Simulation summary

crystal & space group & system & theory & remark & result \\
\hline
Ag-Sn compound Ag$_{5}$Sn & Cmmm, no. 65 & (100) face, slab thickness = 6.3 Å & PET-OMat-S (machine-learned potential) & - & surface energy σ 0.72 J m⁻² \\
As$_{2}$O$_{3}$ & - & point defect Si$_{As}$ (site 2 of 2) in a sheet, substituted fraction x = 1/8 & WC & doubtful & IP 4.70 eV \\